[DFT (r2SCAN)] BaSi2 [P4332], +0.5% uniaxial strain along [001]: energy difference ΔE with respect to the unstrained lattice = 0.145 meV/atom, uniaxial stress (tension positive) = 0.359 GPa
[DFT (r2SCAN)] Ba3Mg2As4 [No. 12], pressurized to 3 GPa: atomic volume = 28.0 A^3/atom